{"formula": "Ag2ZnAsS4", "sg": "I-4", "case": "neutral silver vacancy defect (Vac_Ag) (site 1 of 2), 32-atom cell", "xc": "hybrid DFT (HSE06)", "near-Fermi-level density of states (DOS, window half-width ≈ 0.4 eV) [states/eV per atom]": 0.289}